Mg-Pt-Au compound Mg₂Pt₅Au (space group Pbam, no. 55), neutral Au-on-Pt antisite (site 2 of 3), 32-site supercell by DFT (LDA) => N(E) within ~0.4 eV of E_F 0.724 states/eV per atom
Ba-Sr-Ca compound BaSr₄Ca₈ (space group C2/m, no. 12) by DFT-HSE06 => N(E) within ~0.4 eV of E_F 0.966 states/eV per atom
Mg-Bi compound MgBi₂ (space group C2/m, no. 12) by rev-vdW-DF2 => N(E) within ~0.4 eV of E_F 0.450 states/eV per atom
silver zinc manganese sulfide (AgZn₂MnS₄) (space group I4̄2m, no. 121), Br-on-S substitution, 1-in-16 replacement by DFT (LDA) => N(E) within ~0.4 eV of E_F 0.259 states/eV per atom, DOS spin polarization near E_F 99.13 %, net magnetic moment of the simulation cell (spin only) 17 μB, largest atomic spin magnetic moment 3.975 μB
In2CuMnS4 (space group I-42m), Tl substituting for In, 1 in 8 by DFT-PBEsol => N(E) within ~0.4 eV of E_F 0.297 states/eV per atom, DOS spin polarization near E_F -56.71 %, net magnetic moment of the simulation cell (spin only) 18.44 μB, largest atomic spin magnetic moment 3.849 μB
titanium tantalum silicide (TiTaSi) (space group P31m, no. 157) by DFT-HSE06 (remark: doubtful: the average over energy may be far from the value at the Fermi level itself, and can even change the other way) => N(E) within ~0.4 eV of E_F 0.556 states/eV per atom
Mg-Au-Al compound MgAu₁₄Al (space group P4/mmm, no. 123), Pt-on-Au substitution (site 4 of 5), 1-in-28 replacement by DFT-PBEsol => N(E) within ~0.4 eV of E_F 0.325 states/eV per atom
VMo₃S₆Se₂ (space group P3m1, no. 156) by DFT (LDA) => N(E) within ~0.4 eV of E_F 0.206 states/eV per atom, DOS spin polarization near E_F -10.37 %, largest atomic spin magnetic moment 0.641 μB
WTaS₃Se (space group P1, no. 1), Nb-on-Ta substitution (next to 6 S), 1-in-4 replacement by DFT-r2SCAN => N(E) within ~0.4 eV of E_F 0.422 states/eV per atom
Y-Ru-Ga compound YRuGa (space group P6̄m2, no. 187), neutral vacancy on the Ru sublattice, 36-site supercell by DFT-r2SCAN => N(E) within ~0.4 eV of E_F 0.688 states/eV per atom
Sr-Ir-Zn compound SrIr₄Zn₈ (space group C2/m, no. 12), neutral vacancy on the Ir sublattice, 26-site supercell by DFT-PBEsol => N(E) within ~0.4 eV of E_F 0.416 states/eV per atom
calcium palladium antimonide (Ca₂Pd₃Sb₄) (space group I4/mmm, no. 139), neutral vacancy on the Sb sublattice (next to 2 Pd), 36-site supercell by DFT-PBEsol => N(E) within ~0.4 eV of E_F 0.429 states/eV per atom
Mg-Hf-Zn compound MgHfZn₂ (space group Fm3̄m, no. 225) by GAM => N(E) within ~0.4 eV of E_F 0.362 states/eV per atom
L21 AlCo₂Zr, Pb-on-Al substitution, 1-in-8 replacement by DFT-r2SCAN => N(E) within ~0.4 eV of E_F 0.427 states/eV per atom, DOS spin polarization near E_F 51.88 %, net magnetic moment of the simulation cell (spin only) 9.001 μB, largest atomic spin magnetic moment 0.944 μB
Ta-Cu-Al compound TaCuAl₂ (space group P4/mmm, no. 123), neutral Al-on-Cu antisite, 32-site supercell by DFT (LDA) => N(E) within ~0.4 eV of E_F 0.308 states/eV per atom
ordered Rh₂ZnSn₀.₅Si₀.₅ (space group P4/mmm, no. 123) by DFT-HSE06 => N(E) within ~0.4 eV of E_F 0.251 states/eV per atom